Calculated properties

When CH2C(ads) → CH2(ads) + C(ads) on Mo(321) is calculated with optB88-vdW//rev-vdW-DF2 (remark: not checked against measurements), the reaction energy with each species adsorbed separately is 0.24 eV. When the reaction H2* → 2 H* on Ru(0001) precovered with 11.8 O per nm² (1.02 nm² cell) is calculated with optB88-vdW//rev-vdW-DF2 (remark: not checked against measurements; a stray imaginary mode, so a lower structure may lie near), the reaction energy with each species adsorbed separately is -0.04 eV. When SiH2OCH(CH2N(CH3)2)(CH3)* → dmap* + SiH2* on Cu(111) (dmap: 1-dimethylamino-2-propoxide) is calculated with rev-vdW-DF2 (remark: not checked against measurements), the reaction energy with each species adsorbed separately is 0.68 eV. When CC(CF3)O(ads) → CF3CO(ads) + C(ads) on Rh(211) is calculated with RPBE//rev-vdW-DF2 (remark: not checked against measurements), the reaction energy with each species adsorbed separately is -0.16 eV. When the reaction O-H* + HfCl4 → O-HfCl3* + HCl at a full inhibitor layer of (dimethylamino)trimethylsilane (bound by SiMe3(NMe2) + H* → SiC3H9* + C2H7N; 3.4 per nm²), less one molecule per cell, on amorphous InGaZnO4 with 6.9 OH/nm² (supercell area of 1.16 nm²) is calculated with rev-vdW-DF2//r2SCAN+rVV10 (remark: not checked against measurements; one patch of a glass that a learned potential made; the slab has a lower form), the ΔE, separated reactants → separated products is -0.03 eV. When the reaction O-[C4H12NSi]* + Hf(NMe2)4 → O-Hf(NMe2)3* + [C4H12NSi]NMe2 (Hf(NMe2)4 = tetrakis(dimethylamido)hafnium) at a full inhibitor layer of bis(dimethylamino)dimethylsilane (bound by SiMe2(NMe2)2 + H* → SiC4H12N* + C2H7N; 1.7 per nm²), less one molecule per cell, on amorphous HfO2 with 6.7 OH per nm² (1.19 nm² cell) is calculated with optB88-vdW//r2SCAN+rVV10 (remark: not checked against measurements; one patch of a glass that a learned potential made; other bonds change too; the separated products may be too high), the ΔE, separated reactants → separated products is -0.26 eV. When the reaction HCl* + O* → OH* + Cl* on Co/Si-terminated CoSi(100) is calculated with rev-vdW-DF2 (remark: not checked against measurements), the reaction energy with each species adsorbed separately is -1.12 eV. When the reaction TiCpCl3* + H* → TiCpCl2* + HCl* on Si-terminated C49-TiSi2(021) (axes a < c < b) is calculated with RPBE//rev-vdW-DF2 (remark: this method puts whole depositions too far uphill; the surface itself rearranges), the reaction energy with each species adsorbed separately is -0.03 eV. When scission of surface-bound CH2NH2 into surface-bound CH2 and NH2 on W(110) is calculated with optB88-vdW//rev-vdW-DF2 (remark: not checked against measurements), the reaction energy with each species adsorbed separately is -1.06 eV. When c-C5H5(a) + O(a) → c-[CCHCHCHCH](a) + OH(a) on Ir(211) is calculated with r2SCAN+rVV10//rev-vdW-DF2 (remark: not checked against measurements), the reaction energy with each species adsorbed separately is 0.22 eV. We ran rev-vdW-DF2//r2SCAN+rVV10 on the reaction O-H* + Si(nBu)(OH)3 → O-Si(nBu)(OH)2* + H2O (Si(nBu)(OH)3 = butyltrihydroxysilane) on amorphous SiO2 with 4.1 OH/nm² (supercell area of 1.45 nm²) (remark: not checked against measurements; one patch of a glass that a learned potential made; the slab has a lower form) and found that its ΔEr for forming the adsorbed products from the non-interacting reactants is -1.39 eV, its ΔE, separated reactants → separated products is -0.80 eV, its net reaction energy with reactants and products at infinite separation and the surface annealed is -0.98 eV and its desorption energy of the gaseous by-product is 0.59 eV. When the reaction cyclo[C(CH2CH3)(SiI2)CHCHCHCH]* → (EtCp)* + SiI2* on Si-terminated CoSi2(111) is calculated with optB88-vdW//rev-vdW-DF2 (remark: not checked against measurements), the reaction energy with each species adsorbed separately is -0.33 eV.